First-principles data

Compound, Functional, Remark, "Reaction energy E_rxn, non-interacting separate adsorbates [eV]"
step with initial state cyclo[C(C(CH2)(CH3))CHCHC(CH3)CHCH]* and final state cyclo[C(C(CH)(CH3))CHCHC(CH3)CHCH]* + H* on Ru (10-11), RPBE//rev-vdW-DF2, not checked against measurements, -0.19